First-principles data

ZrNiAl2 (Cmcm)
functional: DFT-r2SCAN
elastic constant (C11): 248 GPa
elastic constant (C12): 59.4 GPa
elastic constant (C13): 126 GPa
elastic constant (C22): 258 GPa
elastic constant (C23): 86.2 GPa
elastic constant (C33): 199 GPa

monoclinic tantalum fluoride TaF<sub>5</sub> (C2/m)
functional: r2SCAN+rVV10
elastic constant (C46): 0.5 GPa

tetragonal intermetallic Fe<sub>5</sub>Co<sub>3</sub> (I4/mmm)
functional: DFT-r2SCAN
elastic constant (C11): 392 GPa
elastic constant (C12): 87.5 GPa
elastic constant (C13): 147 GPa
elastic constant (C33): 314 GPa
elastic constant (C44): 148 GPa
elastic constant (C66): 88.8 GPa

rhombohedral CaHf(BO<sub>3</sub>)<sub>2</sub> (R-3)
functional: DFT-r2SCAN
elastic constant (C11): 273 GPa
elastic constant (C12): 85.8 GPa
elastic constant (C13): 81.0 GPa
elastic constant (C33): 141 GPa
elastic constant (C44): 49.4 GPa
elastic constant (C14): 20.6 GPa

Ag3BiF6 (P21/c)
functional: DFT-r2SCAN
elastic constant (C44): 7.6 GPa
elastic constant (C55): 7.1 GPa
elastic constant (C66): 8.7 GPa
elastic constant (C15): 3.1 GPa
elastic constant (C25): 3.3 GPa
elastic constant (C35): 8.8 GPa

monoclinic Sb<sub>3</sub>AsS<sub>6</sub> (P2<sub>1</sub>/m)
functional: r2SCAN+rVV10
elastic constant (C11): 35.0 GPa
elastic constant (C12): 21.8 GPa
elastic constant (C13): 21.1 GPa
elastic constant (C22): 90.6 GPa
elastic constant (C23): 14.4 GPa
elastic constant (C33): 25.5 GPa

monoclinic intermetallic La<sub>4</sub>IrSn<sub>2</sub> (C2/m)
functional: DFT-r2SCAN
elastic constant (C46): -1.9 GPa

tetragonal intermetallic Co<sub>2</sub>Pd (I4/mmm)
functional: DFT-r2SCAN
elastic constant (C11): 363 GPa
elastic constant (C12): 90.3 GPa
elastic constant (C13): 147 GPa
elastic constant (C33): 226 GPa
elastic constant (C44): 120 GPa
elastic constant (C66): 53.7 GPa

Ba2FeV2O9 (P21/m)
functional: r2SCAN+U
elastic constant (C46): -2.9 GPa

tetragonal intermetallic Y<sub>5</sub>Rh<sub>2</sub>Ag (I4/mcm)
functional: DFT-r2SCAN
elastic constant (C11): 87.4 GPa
elastic constant (C12): 58.2 GPa
elastic constant (C13): 54.5 GPa
elastic constant (C33): 75.4 GPa
elastic constant (C44): 18.3 GPa
elastic constant (C66): 22.9 GPa

monoclinic VOF<sub>3</sub> (P2<sub>1</sub>/c)
functional: r2SCAN+rVV10
elastic constant (C46): -0.7 GPa

monoclinic SrLa<sub>2</sub>TeO<sub>7</sub> (P2<sub>1</sub>/c)
functional: DFT-r2SCAN
elastic constant (C46): -7.1 GPa